Formula  Space group  Case  Functional  Remark  Result
bare Si(111), with adatoms and rest atoms (2×2)  -  surface Si atom (bonded to 3 Si, and to C of the adsorbate; 0.1 Å above the adsorbate-free surface's top heavy atom) beside reacted CO (inserted into a surface Si-Si bond), coverage 0.65 per nm²  PBEsol ΔSCF on r²SCAN+rVV10 geometries  the real surface's full reconstruction is left out; other products may be lower  Si 2p3/2 core ionization energy (relative to the vacuum level of the surface with no adsorbate, calibrated using one experimental peak) 104.65 eV; XPS chemical shift of Si 2p3/2 from the substrate component 0.42 eV
6-cation-layer rutile (P42/mnm) GeO2(110) slab in vacuum  -  2×1 cell, bare, 2 La and 1 V_O per 36 Å² cell with La substituted for Ge, dopants in the outermost cation layer  PBEsol on r²SCAN+rVV10 geometries  the same calculation in r2SCAN+rVV10 missed its lab check  La segregation energy with respect to the middle of the slab (negative values favour segregation) -0.737 eV per La
clean Ge(111)-2×2 adatom surface  -  reaction GeH3SiH3(g) → GeH2SiH3* + H* (dissociative adsorption; GeH2SiH3 goes to the Ge rest atom and H to the Ge adatom) at an adatom and the nearest rest atom (bare Ge and bare Ge), A = 1.66 nm² per surface cell  HSE06-D3(BJ)//r²SCAN+rVV10  r2SCAN+rVV10 missed its lab check on barriers; a lower path may exist  surface reaction barrier from the adsorbed reactant, E_act 0.69 eV; ΔE‡ measured from the infinitely separated reactants 0.13 eV; reverse reaction barrier 1.64 eV; overall activation energy, largest rise from any state to a later one 0.69 eV
α-cristobalite SiO2(101) with 4.9 single silanols per nm²  -  band of the O-H stretch of weakly hydrogen-bonded OH bonded to Si (the higher in wavenumber of 2 such; 3 modes per cell) at the reacting site before the step O-H* + HfCp2Cl2 → O-Hf(C5H5)2Cl* + HCl, 1.6 nm² cell  PBEsol  such values missed their lab check in r2SCAN+rVV10  intensity-weighted band center in the harmonic approximation 3589 cm⁻¹
reaction HfBr4(g) + SiCl4(g) + 4 H2(g) → HfSi(s) + 4 HBr(g) + 4 HCl(g)  -  -  RPBE//rev-vdW-DF2  this method missed its lab check, putting depositions too far uphill  reaction energy without zero-point or thermal corrections 6.69 eV; ΔrG at 200 °C, pi = 1 bar for every gas 5.19 eV; ΔrG at 300 °C, pi = 1 bar for every gas 4.89 eV; ΔrG at 400 °C, pi = 1 bar for every gas 4.59 eV
RuO4 on clean CoSi2(111) with a Si-Co-Si trilayer termination  -  intact molecule, surface coverage 0.91 nm^-2  r²SCAN+rVV10  partly dissociated, with a bond stretched by over 18%; at best metastable, as a reacted form is lower in r2SCAN+rVV10; a bond of the surface opens  adsorbate net charge from Bader analysis -3.93 e; ΔΦ_ads 0.35 eV; adsorbate magnetic moment, Hirshfeld spin analysis, magnitude 2.29 μ_B
Ni(Me-amd)2 adsorbed on Al-terminated NiAl(100)  -  Me-amd: N,N'-dimethylacetamidinate  optB88-vdW//rev-vdW-DF2  the same calculation in rev-vdW-DF2 missed its lab check on binding energies; some starts fell apart, so it may be short-lived  harmonic-oscillator adsorption free energy at 10 Pa, 200 °C -4.56 eV; harmonic-oscillator adsorption free energy at 10 Pa, 300 °C -4.16 eV; harmonic-oscillator adsorption free energy at 10 Pa, 400 °C -3.77 eV
gaseous RuH(CO)3  -  name: tricarbonylhydridoruthenium  G0W0@ωB97X-D3(BJ)//ωB97X-D3(BJ)  not checked against measurements  EB of occupied level 13 (numbered from the HOMO, degenerate levels grouped) 19.3 eV; EB of occupied level 14 (numbered from the HOMO, degenerate levels grouped) 35.2 eV
amorphous In-Zn oxide (In:Zn = 1:2)  -  O atom (bonded to 1 In and 2 Zn; to 1 In and 3 Zn without the defect; 3.45 Å from the defect) at interstitial H (charge +1; as a hydroxyl; nearest metals Zn at 2.3 Å, In at 2.7 Å, Zn at 2.8 Å, In at 2.9 Å and Zn at 3.0 Å)  HSE06 on r²SCAN geometries  such values missed their lab check; a learned potential made the glass; includes a lasting rearrangement of the glass  ¹⁷O quadrupole coupling constant (C_Q) 5.06 MHz
4H-SiC  P63mc  Be on Si's site next to interstitial F, 4H polytype, charge 0, spin 1/2, on the hexagonal site of Si, about Cs symmetry, nucleus: Si with 4 C at 1.88 to 1.89 Å, 4.54 Å from the atom with the most spin  HSE06  -  net spin within the atom's Voronoi cell 0.009 electrons; s-projected spin magnetization within the atom's PAW sphere 0.001 electrons; p-orbital spin population in the atom's PAW sphere 0.004 electrons; d-orbital spin population in the atom's PAW sphere 0.001 electrons
a Ge dangling bond (backed by three Ge) near the interface of GeO2 on Ge(001)  -  1.5 Å into the Ge from interface 2, total charge 0, reaction: Ge-H + H2O → Ge-OH + H2  HSE06  one path at one site in one model; the products have a lower arrangement; not checked against measurements  product-state energy referenced to the isolated neutral passivated defect and gaseous H2O 0.47 eV
CF2CCHC(CF2)O(ads) → CFCCHC(CF2)O(ads) + F(ads) on Al/Cu-terminated θ-CuAl2(101)  -  -  harmonic transition-state theory on rev-vdW-DF2  this method missed its lab check on barriers  log10 of the forward rate coefficient in s⁻¹ at 200 °C 8.1; log10 of the forward rate coefficient in s⁻¹ at 300 °C 8.8; log10 of the forward rate coefficient in s⁻¹ at 400 °C 9.3
aqueous H2O2 + NH3 oxidation of the Si–H bond of SiF3-H  -  3 additional explicit waters, 1 M preassociated etchant, alternative (not the lowest) path, multistep oxidation  r²SCAN-D4/SMD//B3LYP-D4  this method missed its lab check; rough, as a constrained structure stands in for a saddle  maximum Gibbs energy rise from the reactants or any minimum to a later transition state at 25 °C 26.2 kJ/mol
RuO4 on unpassivated, bare Pd(111)  -  intact molecule, surface coverage 0.95 nm^-2  rev-vdW-DF2  the same calculation in r2SCAN+rVV10 missed its lab check  adsorption energy (negative if bound) -2.03 eV
coherent epitaxial Si0.5Ge0.5 film on Si(001)  -  Ge atom (bonded to 3 Si at 2.41 to 2.56 Å; 2.1 Å from the defect's centre; 0.7 Å into the Si0.5Ge0.5 from the interface) at a Si vacancy (charge 0; 2.1 Å into the Si0.5Ge0.5 from the interface) in a stack  HSE06 ΔSCF  atoms' shifts narrowly missed their lab check; one small model of the interface  ΔBE(Ge 2p) vs. the interior average of defect-free Si0.5Ge0.5 -0.09 eV
bare Mo(110)  -  band of the bend of CH bonded to two C and two Mo (mixed with the bend of CH bonded to two C and Mo; the 4th highest in wavenumber of 5 such; 2 modes per cell) at the reacting site after the step C5H5* → C5H4* + H* (earlier: Cp is adsorbed alone), 1.1 nm² cell  r²SCAN+rVV10  not checked against measurements; the product may have lower forms  IR band intensity per simulation cell (electric field along the surface normal) 0.6 km/mol
tetragonal (P42/nmc) HfO2 with La on 6.25% of the cation sites and V on 6.25% of the cation sites  -  stress-free, one quasi-random Hf28La2V2O64 cell  r2SCAN  the same calculation in r2SCAN+rVV10 missed its lab check; the tetragonal cell is distorted, and is tetragonal only on average  total energy difference with respect to the polar Pca2_1 polymorph -19.0 meV per formula unit
amorphous In-Ga mixed oxide with a molar In-to-Ga ratio of 1:1  -  O atom (bonded to 2 In and 1 Ga; 2.57 Å from the defect) at two interstitial H from a split H2 (charge 0; as one H on metal and a hydroxyl; the metals nearest to either H are In at 1.8 Å, Ga at 2.3 Å, In at 2.7 Å, In at 2.7 Å and In at 2.8 Å)  LAK on r²SCAN geometries  such values missed their lab check; a learned potential made the glass  ¹⁷O quadrupole coupling constant (C_Q) 4.99 MHz
hydroxylated monoclinic HfO2(-111), with 2.3 terminal OH, 2.3 bridging OH and 2.3 H2O per nm²  -  surface O atom (bonded to H and Hf, and to Mg of the adsorbate; 0.2 Å below the adsorbate-free surface's top heavy atom) beside the adsorbed product of the step O-H* + MgCp2 → O-Mg(C5H5)* + CpH, coverage 0.76 per nm²  r²SCAN+rVV10  the product may have lower forms  r(O-H) 0.96 Å; r(O-Hf) 2.13 Å; substrate–adsorbate bond distance d(O–Mg) 1.96 Å
Si–N acid hydrolysis with H3O⁺(aq) at SiF2-NH in cyclo-SiF2NH(SiH2NH) (Si3N4 cluster model)  -  3 additional explicit waters, etchant concentration 1 mol/L, associative mechanism, alternative to the lowest-energy path located  PBE0-D3(BJ)/SMD//B3LYP-D4  this method missed its lab check; the vibrations don't confirm a saddle; ωB97M-V's Si-N barriers are far below those from measured etch rates  maximum Gibbs energy rise from the reactants or any minimum to a later transition state at 25 °C 42.1 kJ/mol
reaction Cu(P(CH3)3)(acac)* → Cu(P(CH3)3)* + acac* on Al/Cu-terminated η2-CuAl(001) (axes b < c < a)  -  acac: acetylacetonate  harmonic transition-state theory on r²SCAN+rVV10//rev-vdW-DF2  the same calculation in rev-vdW-DF2 missed its lab check on barriers  log10 of the forward rate coefficient in s⁻¹ at 200 °C 7.8; log10 of the forward rate coefficient in s⁻¹ at 300 °C 8.6; log10 of the forward rate coefficient in s⁻¹ at 400 °C 9.2; log10 of the reverse rate constant in s⁻¹ at 300 °C, per site at unit coverages 3.9; reactive sticking coefficient at 300 °C (log10) 0.0
β-Si3N4(0001) terminated with 6.0 NH2 and 6.0 NH groups per nm²  -  reaction N-H* + As(NMe2)3 → N-As(NMe2)2* + HNMe2 (first ligand exchange), in-plane supercell area of 1.50 nm²  rev-vdW-DF2//r²SCAN+rVV10  r2SCAN+rVV10 missed its lab check on barriers  E(TS) − E(adsorbed reactants) 1.18 eV; energy of the activated complex with the isolated reactants taken as zero 0.65 eV; reverse activation energy relative to the adsorbed products 0.11 eV
Cl substituting for Co at the coincidence interface of B20 CoSi(001) with Ru(0001)  -  one solute atom per 0.96 nm², matched at 5:15 surface cells, rotated by 11.6°, Ru strained by 2.5% and -1.4%  r2SCAN  not checked against measurements; an idealized interface, with no sites tried inside the Ru; r2SCAN probably overstates its magnetism; may not be fully relaxed; the host has moments that may be an artifact; the interface was relaxed in a higher electronic state; the conductor would break within itself first  energy to move a solute from a substitutional site in bulk CoSi to the CoSi fracture surface (negative if bound) -7.79 eV
a-InGaZnO (In:Ga:Zn = 2:3:1)  -  O atom (bonded to 2 In and 1 Ga at 1.83 to 2.15 Å), quenched, defect-free, sample ID 5  r²SCAN with semicore states  such values missed their lab check; a learned potential made the glass  ¹⁷O quadrupole coupling constant (C_Q) 6.17 MHz